Simulation summary

monoclinic RbScGeBr2Cl4 (No. 5) by HSE06 (remark: doubtful: it includes the strain energy of another functional's geometry) => enthalpy of mixing ΔH_mix from the P312 end members RbScGeCl6 and RbScGeBr6 -0.837 meV atom⁻¹